Calculated properties

A surface Ti atom (bonded to 5 O, and to As of the adsorbate; 0.8 Å below the adsorbate-free surface's top heavy atom) beside intact adsorbed AsH3 on bare anatase TiO2(101) (coverage 0.86 per nm²) was studied in r2SCAN on r2SCAN+rVV10 geometries, where its Bader charge on Ti in the ground state equals 2.26 e and its net Bader charge of the core-ionized titanium atom, core-hole charge included equals 2.04 e.